{"compound": "the gas-phase dissociation SeMe(iPr)⁺ → Se(iPr)⁺ + CH3", "method": "ωB97M-V//ωB97X-D3(BJ)", "remark": "not checked against measurements", "D(0 K) [eV]": 3.15}
{"compound": "RhH(PF3)4(ads) → RhH(PF3)3(ads) + PF3(ads) on RhSi(011) with Si termination, MnP structure type, axes b < a < c", "method": "harmonic transition-state theory on RPBE//rev-vdW-DF2", "remark": "the reactant is unbound in this method, so this means little", "log10 of the rate constant of the forward reaction in s⁻¹ at 200 °C": 1.3, "log10 of the rate constant of the forward reaction in s⁻¹ at 300 °C": 3.2, "log10 of the rate constant of the forward reaction in s⁻¹ at 400 °C": 4.6}
{"compound": "pseudomorphic Ir on TiN(111) with a full monolayer of O on the next N sites", "system": "1 ML film", "method": "r2SCAN+rVV10", "remark": "an idealized termination", "work function Φ [eV]": 4.87, "shortest interfacial bond length to substrate O [Å]": 1.97, "Bader charge per atom in the first layer [e]": 0.19, "absolute Hirshfeld spin moment per atom of the top layer [μ_B]": 0.00, "top-layer ε_d relative to E_F [eV]": -1.38}
{"compound": "clean Si(001)-(2×1) with one Sb atom in the nearest equivalent top-layer site not bonded to the reaction site", "system": "reaction PH3(g) → PH2* + H* (dissociative adsorption) at the two atoms of one dimer (bare Si and bare Si), periodic surface cell, 2.36 nm²", "method": "r2SCAN+rVV10", "r(P-Si), bond formed, in the product geometry [Å]": 2.27, "r(H-Si), bond formed, in the product geometry [Å]": 1.49}
{"compound": "an isolated pair of neutral Ni and Au atoms", "system": "lowest electronic state found, head-on collision, by centre-of-mass energy", "method": "scalar-relativistic LDA", "remark": "not checked against measurements", "distance of closest approach r_0 at E = 1000 eV [Å]": 0.656, "distance of closest approach r_0 at E = 3000 eV [Å]": 0.4824}
{"compound": "reduced-density amorphous InGaZnO4 (ρ = 5.53 g cm⁻³)", "system": "In atom (bonded to 6 O at 2.14 to 2.32 Å), no defects, quench #7", "method": "r2SCAN with semicore states", "remark": "such values missed their lab check, which had only other elements; a learned potential made the glass; the sign means little, as η is near 1", "¹¹⁵In quadrupolar coupling constant C_Q [MHz]": 165}
{"compound": "first transition state in the aqueous cleavage of the Zn-O bond of Zn(OH)(H2O)2-OZn(OH)(H2O)2 (a cluster model of an oxide of In, Ga, Zn or Sn, such as IGZO or ITO) by HBr", "system": "3 further explicit waters, etchant at 1 mol/L, its parts already together, a path on which the metal first binds the new group; at this point: Zn-Br forms and Zn-O breaks", "method": "B3LYP-D4/C-PCM", "d(Zn–O) for the bond to the leaving group [Å]": 1.986, "magnitude of the imaginary frequency ν‡ [cm-1]": 55, "Zn-Br distance (forming bond) [Å]": 3.120, "∠(incoming group···central atom–leaving group) [deg]": 78}
{"compound": "dissociation of Si3Cl8 into SiCl3SiCl2SiCl2 and Cl in the gas phase", "system": "parent molecule: octachlorotrisilane", "method": "PBE0-D3(BJ)//ωB97X-D3(BJ)", "remark": "not checked against measurements", "bond cleavage energy at 0 K [eV]": 4.44}